Within DFT-r2SCAN, Ni-for-Cu substitution at the Σ5 (310)[001] STGB of θ-CuAl<sub>2</sub> (one solute per 0.91 nm² of boundary area) (remark: not checked against measurements) is found to have a lowest segregation energy, referenced to a substitutional site in bulk CuAl<sub>2</sub> (negative values favour segregation) of -0.05 eV.

Within DFT-r2SCAN, an O atom (bonded to 2 In and 1 Zn; 3.67 Å from the defect) at an O vacancy with one H 4.0 Å away (charge -1; as H on metal; the missing O was bonded to 1 In, 1 Ga and 1 Zn; the metals nearest to the vacant site are Ga at 1.4 Å, In at 1.7 Å, Zn at 2.2 Å, Zn at 3.3 Å and In at 3.5 Å) in glassy InGaZnO<sub>4</sub> (remark: such values missed their lab check; a learned potential made the glass; metals trap two of the electrons, and in HSE06 such forms are almost never as stable as charge +1) is found to have a NQCC C_Q for ¹⁷O of 4.59 MHz and an asymmetry parameter η of the electric field gradient tensor of 0.81.

Within DFT-HSE06, a gallium dopant on an aluminum site next to a zirconium dopant on an aluminum site (GaAl–ZrAl) in w-AlN (charge 0, spin 1/2, about Cs symmetry, nucleus: Al with 4 N at 1.87 to 1.92 Å, 3.0 Å from the atom with the most spin) (remark: the isotropic part lacks core polarization) is found to have a smallest-magnitude principal component of A(²⁷Al) of 25.1 MHz, a principal ²⁷Al hyperfine coupling of second-largest magnitude of 25.7 MHz and a largest-magnitude principal component of A(²⁷Al) of 26.6 MHz.

Within optB88-vdW//rev-vdW-DF2, ring-closed C(CHCH<sub>2</sub>)CHCHCHCH adsorbed on the aluminum-terminated (10-11) face of Ni<sub>2</sub>Al<sub>3</sub> (remark: the same calculation in rev-vdW-DF2 missed its lab check) is found to have an energy of formation from CH<sub>4</sub>(g) and H<sub>2</sub>(g) of 5.61 eV.

Within PBEsol on HSE06 geometries, a gallium dopant on an indium site next to a nitrogen dopant on an oxygen site (GaIn–NO) in bixbyite In<sub>2</sub>O<sub>3</sub> in No. 206 (charge +2, spin 1/2, on the In site with 6 O at a mean 2.19 Å, about C1 symmetry, nucleus: In with 6 O at 2.10 to 2.26 Å, 3.15 Å from the atom with the most spin) is found to have an e²Qq/h of ¹¹⁵In of 186 MHz and a ∫(ρ↑ − ρ↓) dV over the atom's Voronoi cell of 0.007 electrons.

Within LC-ωPBE-D3(BJ)/SMD//B3LYP-D4, the aqueous cleavage of the Si-O bond of Si(NH2)(OH)2-OSiH3 (a cluster model of silicon oxynitride) by water (helped by H3PO4) (3 further explicit waters, etchant at 1 mol/L, an alternative to the lowest path found, associative path) (remark: this method missed its lab check) is found to have an overall free-energy barrier ΔG‡ (25 °C, largest climb from the reactants or any earlier minimum) of 63.8 kJ/mol.

Within DFT-HSE06, C on O's site in rutile SnO2 in P42/mnm (net spin 1 μB at charge +5 and 0 μB at charge +4, in a metastable form at charge +4) (remark: it has rearranged away from the named sites; one charge is never the lowest (negative U); the same atoms are lower as another defect; an unsure charge correction; such values missed their lab check) is found to have a ΔE<sub>rel</sub> at q = +5, initial geometry q = +4 of 1.00 eV, a HR factor, q = +5, starting at the q = +4 geometry of 50, an effective phonon energy at charge +5, +5/+4 configuration coordinate of 15 meV and an effective phonon energy at charge +4, +5/+4 configuration coordinate of 17 meV.

the aqueous conversion of [RuO(C2O4)(H2O)3] (octahedral, triplet, ligand bound by 2 carboxyl O) to [Ru(C2O4)(OH)2(H2O)] (trigonal bipyramidal, singlet, ligand bound by 2 carboxyl O) (balanced by liquid water; ligand, in any protonation state: oxalate) was studied in LC-ωPBE-D3(BJ)/SMD//B3LYP-D4 with no outer waters (remark: not checked against measurements), where its ΔG° at 25 °C equals 30.9 kJ/mol.

A random O atom in a-In-Zn-O (cation ratio In:Zn = 5:1) (without defects) was studied in r2SCAN with half a core hole (remark: such values missed their lab check; a learned potential made the glass), where its center of gravity of the O K-edge absorption between 528 and 548 eV, averaged over the 3 sites with 2 In and 2 Zn nearest neighbors (1 eV broadening, calibrated against the experimental ZnO peak) equals 538.54 eV, its O K-edge NEXAFS centroid position (528 to 548 eV, broadened by 1 eV, energy axis calibrated on the experimental ZnO peak, mean of the 17 absorbing sites with a first coordination shell of 3 In) equals 538.34 eV, its center of gravity of the O K-edge absorption between 528 and 548 eV, averaged over the 16 sites with 3 In and 1 Zn nearest neighbors (1 eV broadening, calibrated against the experimental ZnO peak) equals 538.44 eV and its O K-edge NEXAFS centroid position (528 to 548 eV, broadened by 1 eV, energy axis calibrated on the experimental ZnO peak, mean of the 18 absorbing sites with a first coordination shell of 4 In) equals 538.30 eV.

Within r2SCAN+rVV10 on rev-vdW-DF2 geometries, an ordered monolayer of the amine C12H27N (R-NH2 → RNH2*, R = dodecyl) on adsorbate-free rutile-type GeO<sub>2</sub>(110) (areal density 3.74 nm⁻², 2-molecule supercell) (remark: not checked against measurements; sensitive to the slab's thickness) is found to have a SAM formation energy per molecule vs the unfunctionalized surface and gas-phase precursor (negative if exothermic) of -2.62 eV.

the gas-phase ion-pair formation e⁻ + Ge(allyl)2 → Ge(allyl)⁺ + allyl⁻ + e⁻ was studied in CCSD(T)//ωB97X-D3(BJ) (remark: not checked against measurements), where its thermodynamic threshold (T = 0 K) equals 8.30 eV.

Within LAK ΔSCF on r2SCAN geometries, an O atom (bonded to 1 C at 1.30 Å, 1 Ti at 2.08 Å and 1 Zr at 2.18 Å; bonded to the added C; 1.7 Å into the monoclinic ZrO2(010) from the electrode's outer plane) at interstitial C (1.3 Å outside the electrode's outer plane) in a stack of MIM structure with a monoclinic ZrO<sub>2</sub>(010) dielectric, TiN(001) electrodes and 5.5 × 10¹⁴ cm⁻² of excess O (remark: atoms' shifts narrowly missed their lab check; one small model of the interface; the shift's zero is unsure by a few tenths of an eV) is found to have a ΔE<sub>B</sub>(O 1s) with respect to the mean E<sub>B</sub> 3 to 5.5 Å from the metal in monoclinic ZrO<sub>2</sub>(010) without the defect of 2.20 eV.

Within DFT-r2SCAN, an O atom (bonded to 2 Ga and 1 Zn; 2.96 Å from the defect) at interstitial H (charge -1; as H on metal; nearest metals Zn at 1.8 Å, In at 2.0 Å, Zn at 2.0 Å, Ga at 3.1 Å and Zn at 3.6 Å) in amorphous In-Ga-Zn-O (In:Ga:Zn = 1:3:2) (remark: not checked against measurements; a learned potential made the glass; usually not the lowest form at this charge; includes a lasting rearrangement of the glass; without the cell's charged background, about 0.2 eV higher per unit of positive charge; with the core hole its sign may differ) is found to have an initial-state ΔBE(O 1s) vs. the O mean in the defect-free film of 0.17 eV and an O 1s binding energy shift in the initial-state approximation, relative to the same atom without the defect of 0.08 eV.

Within DFT-r2SCAN, tungsten substituting for zinc together with added hydrogen near the amorphous HfO<sub>2</sub>/amorphous InGaZn<sub>4</sub>O<sub>7</sub> interface (depth in a-HfO<sub>2</sub> = 0.3 Å, relative to interface 1) (remark: one site in one model; includes a wider rearrangement of the stack; the passivant doesn't stay bonded at the defect; not checked against measurements) is found to have a hydrogen binding energy (positive when bound, relative to the free atom) for a charge-conserving reaction at q = +4 of 1.97 eV, a dissociation energy for release of a free H atom, E<sub>F</sub> = E<sub>VBM</sub> of a-InGaZn<sub>4</sub>O<sub>7</sub> of 4.00 eV, an E<sub>b</sub>(H) at E<sub>F</sub> = midgap of a-InGaZn<sub>4</sub>O<sub>7</sub> (vs. free H atom, E<sub>b</sub> > 0 means bound) of 3.34 eV and a H binding energy with E<sub>F</sub> at the conduction band edge of a-InGaZn<sub>4</sub>O<sub>7</sub> (free-atom reference, positive = bound) of 2.68 eV.

An O atom (bonded to 2 In and 1 Ga; to 2 In, 1 Ga and 1 Zn without the defect; 2.20 Å from the defect) at interstitial H (charge -1; as a hydroxyl; nearest metals Zn at 2.3 Å, Ga at 2.3 Å, In at 2.5 Å, Ga at 2.8 Å and Ga at 3.0 Å) in amorphous In-Ga-Zn-O (In:Ga:Zn = 1:4:1) was studied in LAK on r2SCAN geometries (remark: such values missed their lab check; a learned potential made the glass; metals trap two of the electrons, and in HSE06 such forms are almost never as stable as charge +1), where its NQCC C_Q for ¹⁷O equals 4.45 MHz.

the insertion SiCl<sub>4</sub>(g) + SiHCl(g) → SiHCl<sub>2</sub>SiCl<sub>3</sub>(g) was studied in transition-state theory with Eckart tunneling on CCSD(T)//ωB97X-D3(BJ) (remark: the same calculation in ωB97M-V missed its lab check on rates; may be far slower at low pressure), where its log10 k<sub>HPL</sub> at 100 °C (k in cm³/molecule/s) equals -18.1, its log10 k<sub>HPL</sub> at 200 °C (k in cm³/molecule/s) equals -17.2, its log10 k<sub>HPL</sub> at 300 °C (k in cm³/molecule/s) equals -16.6 and its log10 k<sub>HPL</sub> at 400 °C (k in cm³/molecule/s) equals -16.2.

Within r2SCAN+rVV10, a freestanding (001)-oriented monoclinic HfO<sub>2</sub> (P21/c) thin film with a thickness of 6 cation layers (2×1 cell, bare, 2 Lu_Hf + 1 V_O per 53 Å² cell, dopants in the second cation layer) (remark: this method missed its lab check; includes a move of the O vacancy to the surface) is found to have an E(Lu at site) − E(Lu at mid-film), negative if favorable of -0.500 eV per Lu.

Within DFT-r2SCAN, a nitrogen dopant on an oxygen site next to a silicon dopant on an aluminum site (NO–SiAl) in θ-Al<sub>2</sub>O<sub>3</sub> in No. 12 (charge 0, at a 4-fold site of O, Cs symmetry, local vibrational mode: the only one, shared by the defect's N and Si) (remark: its lab check passed, but had no case like this) is found to have a harmonic vibrational frequency shift on substituting ³⁰Si for the defect's ²⁸Si of -7.5 cm^-1 and a ν<sub>harm</sub>(¹⁵N) − ν<sub>harm</sub>(¹⁴N) for isotopic substitution of the defect N of -20.7 cm^-1.

The etch step (*O)3SiF + HF(g) + H2O(g) → (*O)2SiF2 + *OH + H2O(g) (HF breaking the Si-O back bond, with H2O as the proton's relay; biaxially strained by +2%) on α-cristobalite SiO2(101) with 4.9 single silanols per nm² (1.70 nm² cell) was studied in HSE06-D3(BJ)//r2SCAN+rVV10 with a ωB97M-V cluster correction (remark: not checked against measurements; a better way to the gas may need less), where its desorption energy of the gas-phase product equals 0.57 eV.

the surface reaction SiFI_ads → SiI_ads + F_ads on C54-type TiSi<sub>2</sub>(131) terminated by both Si and Ti atoms (axis convention a < b < c) was studied in harmonic transition-state theory on optB88-vdW//rev-vdW-DF2 (remark: the same calculation in rev-vdW-DF2 missed its lab check on barriers), where its log10 of the reverse rate constant in s⁻¹ at 300 °C, per site at unit coverages equals 5.6.

a Si vacancy defect near the (111) Si/Si<sub>3</sub>N<sub>4</sub> interface (Δz = 1.7 Å into Si from interface 1, site with coordination 4 (all Si)) was studied in DFT-r2SCAN (remark: one site in one model; one charge is only metastable; the defect moves or rebonds away from this site; the same calculation in HSE06 missed its lab check), where its +2/+1 trap level above the silicon valence band edge equals -0.17 eV, its +2/0 trap level above the silicon valence band edge equals -0.51 eV, its +1/0 trap level above the silicon valence band edge equals -0.85 eV, its 0/-1 trap level above the silicon valence band edge equals 1.98 eV and its 0/-2 trap level above the silicon valence band edge equals 1.46 eV.

An O atom (bonded to 3 In; 2.93 Å from the defect) at two interstitial H from a split H2 (charge 0; as one H on metal and a hydroxyl; the metals nearest to either H are Zn at 1.6 Å, Zn at 1.7 Å, In at 2.6 Å, Zn at 2.6 Å and In at 2.6 Å) in a-In-Zn-O (cation ratio In:Zn = 2:1) was studied in DFT-r2SCAN (remark: such values missed their lab check; a learned potential made the glass), where its NQCC C_Q for ¹⁷O equals -3.06 MHz and its asymmetry parameter η of the electric field gradient tensor equals 0.65.

Br-exchanged Ge(110):H (one H per top Ge atom) with 4.4 H per nm² converted to Br (cell area 1.36 nm²) was studied in HSE06//r2SCAN+rVV10 (remark: r2SCAN+rVV10 missed its lab check on level shifts), where its vacuum potential energy step change from the unmodified surface, relative to the deep-slab potential equals 1.08 eV.

Within r2SCAN+rVV10//rev-vdW-DF2, Ni(CH<sub>2</sub>CHCH<sub>2</sub>)<sub>2</sub>(ads) on (Ni,Si)-terminated NiSi(111) with I preadsorbed at 5.2 nm⁻² (A = 1.16 nm²) (remark: the same calculation in rev-vdW-DF2 missed its lab check on clean surfaces; the layer rearranges into a higher form than its reference, and a lower one may exist) is found to have a chemisorption or physisorption energy (negative if bound) of -1.13 eV and an adsorption energy penalty vs. the clean surface (positive = weaker binding) of 2.43 eV.